Simulation summary

Formula  Symmetry  Case  Functional  Remark  Result  observed
B20 RuGe  P2_13, No. 198  -  PBE  -  bulk modulus 173 GPa  -
ZnGeSe2  P4mm  on the lattice of SnGeSe2  SCAN  -  theoretical VBM–CBM gap 0.00 eV  -
WC-type VN  P-6m2, No. 187  +3% uniaxial strain along [1-100], other dimensions held  SevenNet-l3i5 (machine-learned potential)  -  strain energy 13.50 meV/atom; uniaxial stress σ (positive in tension) 16.30 GPa  -
ScSn2TaO6  Pmm2  -  SevenNet-l3i5 (machine-learned potential)  -  heat of formation -2.30 eV atom⁻¹  -
L10 PtPd  -  -1% biaxial strain in the (001) plane  PBE  -  near-Fermi-level density of states (DOS, window half-width ≈ 0.2 eV) 1.791 states/eV per atom  -
tetragonal ZrO2  -  -  rigid-ion Morse (force field)  doubtful  VRH shear modulus G 161.9 GPa; E_VRH 412.2 GPa; C11 673.2 GPa; C12 118.2 GPa; C44 111.1 GPa; polycrystalline Poisson's ratio ν (Hill average) 0.273  Young's modulus 200 GPa (tetragonal (Y-TZP), ceramic, yttria-stabilised), Poisson's ratio 0.31 (tetragonal, TZP ceramic); ZrO2 (monoclinic, P21/c): shear modulus 96.5 GPa
cubic perovskite CsPbF3  -  -  PET-OMAD-S+D3(BJ) (machine-learned potential)  -  VRH shear modulus G 17.36 GPa; E_VRH 46.26 GPa; C11 98.72 GPa; C12 19.69 GPa; C44 9.26 GPa; polycrystalline Poisson's ratio ν (Hill average) 0.333  -
indium gallium aluminum oxide In2GaAlO6  P-6m2, No. 187  -  PBE+D3  doubtful: it includes the strain energy of another functional's geometry  heat of formation -2.02 eV atom⁻¹  -
Rb4Br3Cl  Im-3m, No. 229  -  LDA  -  m_e* 0.31 m_e  -
tantalum niobium oxide TaNbO5  P2/m, No. 10  +1.2% biaxial strain in the (001) plane  PET-MAD-S 1.6 (machine-learned potential)  -  strain energy 0.628 meV/atom; average in-plane normal stress (+ tensile, − compressive) 0.530 GPa  -
CsCl-type CsBr  Pm-3m, No. 221  -2.4% biaxial strain in the (110) plane  GW (G₀W₀@PBE)  -  theoretical VBM–CBM gap 6.95 eV  unstrained CsBr (CsCl type, Pm-3m): band gap 7.3 eV (mostly low-temperature values)
Pb2TiSiO6  Fm-3m, No. 225  -  PBE  -  m_e* 1.65 m_e  -